First-principles data

At the PBE level, rock-salt TiN in Fm-3m shows a density of states within about 0.2 eV of the Fermi energy of 0.429 states/eV per atom and a Fermi velocity averaged over the Fermi surface of 6.955 10⁵ m/s.
At the PBE level, FeCoPtNi in No. 47 (at 4.5 GPa) shows a density of states within about 0.2 eV of the Fermi energy of 0.667 states/eV per atom, an electron spin polarization in an energy window around E_F of -49.71 % and a largest local spin magnetic moment μ_spin of 2.864 μ_B.
According to PBE, NbCoSi2 in No. 47 (on the lattice of HfCoSi2) has a density of states within about 0.2 eV of the Fermi energy of 0.787 states/eV per atom, a Fermi velocity averaged over the Fermi surface of 2.756 10⁵ m/s and a largest local spin magnetic moment μ_spin of 0.000 μ_B.
According to PBEsol, EuReSbBi in No. 139 (remark: doubtful) has a density of states within about 0.2 eV of the Fermi energy of 1.039 states/eV per atom and an electron spin polarization in an energy window around E_F of 36.46 %.